Computed values

Si dangling bond (backed by one Ge, one O and one Si) near the interface of HfO2/SiO2 on Si0.75Ge0.25(001) strained to Si, 0.6 Å into the Si0.75Ge0.25 from interface 1, the upper (001) face of Si0.75Ge0.25 against SiO2, total charge 0, reaction: among the atoms of Si-Cl + H2O, a step that breaks Si-Cl and O-H and forms Si-O, Hf-Cl and O-H
functional: HSE06
remark: one path at one site in one model; a more direct path may be much lower; not checked against measurements
E_TS − [E(neutral passivated site) + E(H2O, gas)]: 2.26 eV